Computed values

Task: estimate the r2SCANh result for Si4SeS (P-1) (remark: doubtful: it includes the strain energy of another functional's geometry).
Answer: energy of mixing from Si2Se and Si2S in the Cmcm structure -2.135 meV/atom

Task: estimate the HSE06 result for ordered Si2Se0.25S0.75 (Cm, monoclinic) (remark: doubtful: it includes the strain energy of another functional's geometry).
Answer: energy of mixing from Si2Se and Si2S in the Cmcm structure -0.139 meV/atom